Calculations on RuTiSc in P-62m with BEEF-vdW yield a near-Fermi-level density of states (DOS, window half-width ≈ 0.2 eV) of 1.200 states/eV per atom.

With OFR2, we obtain for ordered Mg0.2Cd0.4Hg0.4S in C2/m a near-Fermi-level density of states (DOS, window half-width ≈ 0.2 eV) of 0.215 states/eV per atom.

With r2SCAN, we obtain for ordered In0.25Al0.5Ga0.25Sb0.75As0.25 in Pm (+2% biaxial strain in the (001) plane) a strain energy of 7.656 meV per atom and a mean in-plane stress σ∥ (positive = tensile) of 2.053 GPa.

Calculations on InZnGeAs3 in Cm (-1.5% biaxial strain in the (001) plane) with HSE06 (remark: doubtful) yield a computed minimum direct band gap of 0.357 eV.

Calculations on SnZnMn6 in Pm (at 8 GPa) with PBEsol yield a cell volume per atom of 12.0 Å^3/atom.

Calculations on Al6CuNi2 in Immm with HSE06 yield an enthalpy of formation of -0.39 eV atom⁻¹.

With r2SCAN, we obtain for AuCu2GeTe4 in Fmm2 a near-Fermi-level density of states (DOS, window half-width ≈ 0.4 eV) of 0.424 states/eV per atom.

Calculations on Nb5Mn2 in I4/mmm (on the lattice of Ta2Nb5) with r2SCAN yield a computed energy band gap of 0.00 eV.

Calculations on Ni2Cu2TeO6 in C2/m with HSE06 (remark: doubtful) yield a computed energy band gap of 0.99 eV.

With r2SCAN, we obtain for NiCo2Ta in I-4m2 (+4.5% shear strain between [100] and [001]) a magnetization M of 0.52 μ_B/atom.

With PBEsol, we obtain for Bi4As3Se in Pm (remark: without LO-TO splitting) a highest optical phonon frequency at Γ of 166 cm-1.

With PBEsol, we obtain for NbY3O7 in Cmcm (+0.8% biaxial strain in the (001) plane) a direction-averaged hole mass mh (harmonic mean) of 2.087 m₀, a strain energy of 1.437 meV per atom and a mean in-plane stress σ∥ (positive = tensile) of 2.209 GPa.